Simulation summary

HSE06 ΔSCF on r²SCAN+rVV10 geometries gives a surface Si atom (bonded to O and 2 Si, and to O of the adsorbate; 1.4 Å below the adsorbate-free surface's top heavy atom) beside reacted MeCHO (inserted into a surface Si-Si bond) on (OH + H)/Si(100)-(2×1) (one pair per dimer, all OH on one side of the row) (coverage = 0.85/nm2) (remark: other products may be lower) a core-level Si 2p3/2 binding energy (from the vacuum level of the adsorbate-free surface, calibrated to one measured line) of 105.30 eV and a core-level Si 2p3/2 binding-energy shift (relative to the substrate's own line) of 1.62 eV.
HSE06 ΔSCF on r²SCAN+rVV10 geometries gives a surface Si atom (bonded to 3 O, and to N of the adsorbate; 1.4 Å below the adsorbate-free surface's top heavy atom) beside reacted ZrCp(NMe2)3 (split into C9H17N2Zr (on O) and C2H6N (on Si)) on dehydrated a-SiO2 surface carrying free OH groups (1.4 per nm²) alongside strained, exposed Si atoms (coverage = 0.69/nm2) (remark: its lab check passed, but had no case like this; one small patch, and a learned potential made the glass; the surface is metastable, as it has a lower form; other products may be lower) a core-level Si 2p3/2 binding energy (from the vacuum level of the adsorbate-free surface, calibrated to one measured line) of 108.18 eV and a core-level Si 2p3/2 binding-energy shift (relative to the substrate's own line) of -0.67 eV.
r²SCAN ΔSCF on r²SCAN+rVV10 geometries gives a Si atom (in SiH3; bonded to 3 H, and to Co of the surface) of reacted Si2H6 (split into SiH3 (on Co) and SiH3 (on Co and Si)) on uncovered (111) face of CoSi2 with a terminal silicon–cobalt–silicon trilayer (coverage = 0.91/nm2) (remark: its lab check passed, but had no case like this; other products may be lower) a core-level Si 2p3/2 binding energy (from the Fermi level, calibrated to one measured line) of 99.24 eV, a core-level Si 2p3/2 binding-energy shift (relative to the substrate's own line) of -0.15 eV, an initial-state part of the Si 2p3/2 shift (relative to the substrate's own line) of -0.89 eV and a final-state (screening) part of the Si 2p3/2 shift (relative to the substrate's own line) of 0.74 eV.